Computed values

Task: estimate the HSE06 result for rhombohedral Rh3CrO6 [R3].
Answer: calculated minimum direct band gap 2.94 eV

Q: What does r²SCAN+rVV10 give for orthorhombic Zn4Sr9LiSb9 [Pmc21] (ISPIN = 1)?
A: The calculated minimum direct band gap is 0.17 eV.